Computed values

## triclinic Br4 I2 In1 Na1 Sr2 in No. 1
GGA-PBEsol results
atomic volume: 38.0 Å³ per atom

## cubic Ba3 O1 Sn1 in No. 221, on the lattice of Sr3SnO
HSE results
theoretical band gap: 0.00 eV

## PtTe2 in P-3m1
vdW-DF2 results
min. optical phonon freq. at Γ (imag. as negative): 92.60 cm⁻¹

## sphalerite ZnSe, +1% uniaxial strain along [110], other dimensions held
HSE12s results
theoretical band gap: 2.56 eV
lab value: unstrained ZnSe (F-43m): band gap 2.6 eV (0 K)

## trigonal Cd7 Se8 Zn1 in No. 156
SG4 results
hole conductivity effective mass (directional harmonic mean): 0.191 m_0

## rhombohedral Ge1 Si4 in No. 166
TASK results
theoretical band gap: 0.99 eV
lab value: Si0.8Ge0.2 (alloy, amorphous): optical gap 1.62 eV (film, hydrogenated (a-Si1-xGex:H), glow discharge)

## orthorhombic Cd3 S1 Se1 Te1 in No. 44
rev-vdW-DF2 results
formation energy per atom: -0.52 eV atom⁻¹

## tetragonal Al1 Au1 Te2 in No. 122
MACE-MPA-0 (machine-learned potential) results
remark: without LO-TO splitting
highest-frequency Γ mode without LO–TO splitting: 281 cm⁻¹